{"formula": "tetragonal CsNaZnS2", "sg": "I-4m2, tetragonal", "xc": "PBEsol0", "calculated smallest direct gap [eV]": 3.748}
{"formula": "orthorhombic Cd2Zn2STe3", "sg": "Amm2, orthorhombic", "xc": "hybrid DFT (HSE06)", "lattice constant a [Å]": 4.378, "lattice constant b [Å]": 8.676, "lattice constant c [Å]": 12.44, "density [g/cm³]": 5.415, "mean distance to the nearest neighbour [Å]": 2.583, "mean distance from Te to its 4 nearest neighbours [Å]": 2.735}
{"formula": "cubic SrF2", "sg": "Fm-3m", "expt.": "bulk modulus = 70 GPa (cubic, 293 K, polycrystal average from single-crystal data)", "xc": "DFT (PBEsol)", "bulk modulus [GPa]": 74}
{"formula": "orthorhombic CdMgSSe", "sg": "Pmm2, orthorhombic", "xc": "SG4", "remark": "without LO-TO splitting", "highest zone-center phonon [cm-1]": 334}
{"formula": "tetragonal Bi2O2Se", "sg": "I4/mmm, tetragonal", "xc": "DFT (LDA)", "calculated band gap [eV]": 0.48}
{"formula": "cubic LiAsF6", "sg": "Fm-3m, cubic", "xc": "hybrid DFT (HSE06)", "volume [Å³/atom]": 13.5}
{"formula": "orthorhombic Rb2K3LiO2Te", "sg": "Pmm2, orthorhombic", "xc": "DFT (LDA)", "calculated smallest direct gap [eV]": 0.920}
{"formula": "inverse perovskite Sc3InN", "case": "uniaxial strain ε = -3% along [111]", "xc": "PET-MAD-S 1.6 (machine-learned potential)", "remark": "without LO-TO splitting", "highest zone-center phonon [cm-1]": 467}
{"formula": "orthorhombic Hf2SnSiO8", "sg": "Cmm2, orthorhombic", "xc": "PET-OMat-S (machine-learned potential)", "lowest optical phonon at the zone centre (negative if imaginary) [cm⁻¹]": 68.13, "mean lattice thermal conductivity at 300 K [W/(m K)]": 7.607, "mean lattice thermal conductivity at 300 K with a single isotope of each element [W/(m K)]": 7.652}
{"formula": "NaZr2BiTe2", "sg": "R-3m", "case": "at 4.5 GPa", "xc": "hybrid DFT (HSE06)", "remark": "without LO-TO splitting", "highest zone-center phonon [cm-1]": 216}
{"formula": "orthorhombic ScGe", "sg": "Cmcm, orthorhombic", "xc": "DFT (LDA)", "remark": "without LO-TO splitting", "highest zone-center phonon [cm-1]": 273}
{"formula": "CaZn4Te5", "sg": "I-4m2", "xc": "DFT (LDA)", "remark": "without LO-TO splitting", "highest zone-center phonon [cm-1]": 255}